DFT results

Q: What does GGA-PBEsol give for the (101̄0) facet of fully lithiated graphite (LiC₆) (7.5 Å film)?
A: The work function φ is 5.6 eV.